DFT results

With r²SCAN+rVV10, we obtain for the band of the Si-Si stretch of Si bonded to two Cl and two Si (mixed with the symmetric Si-Cl stretch of Cl bonded to Si; the higher in wavenumber of 2 such; one mode per cell) at the reacting site after the step SiCl2(g) → SiCl2* (at the two atoms of one dimer (bare Si and bare Si)) on clean 2×1-reconstructed Si(001) surface (2.4 nm² surface cell) (remark: the product may have lower forms) a harmonic frequency of 592 cm-1.